First-principles data

Calculations on electrons in Ge5SeS4 in C2/m with r2SCAN+SOC (remark: The undoped crystal's own electrons and holes change the coefficient by 10 μV/K or more up to 10¹⁹ per cm³ at 300 K, up to 10¹⁹ at 600 K and up to 10²⁰ at 900 K, and the second set's often at heavier doping and lower temperature too. Those values, of which some even have their sign reversed, hang on the gap, and on giving electrons and holes the same relaxation time. r2SCAN usually makes a gap too narrow. HSE06 gives these bands a gap of 0.14 eV) yield a Seebeck coefficient S at room temperature and doping concentration 1e+18 cm⁻³ of -7 μV K⁻¹, a Seebeck coefficient S at room temperature and doping concentration 1e+19 cm⁻³ of -171 μV K⁻¹, a Seebeck coefficient S at room temperature and doping concentration 1e+20 cm⁻³ of -97 μV K⁻¹ and a Seebeck coefficient S at room temperature and doping concentration 1e+21 cm⁻³ of -39 μV K⁻¹.
With HSE06+SOC, we obtain for electron carriers in orthorhombic GeSeS in Pmm2, orthorhombic a maximum S²σ/τ at room temperature of 6.7 ×10¹⁰ W/(m K² s), a maximum S²σ/τ at 600 K of 24 ×10¹⁰ W/(m K² s) and a maximum S²σ/τ at 900 K of 49 ×10¹⁰ W/(m K² s).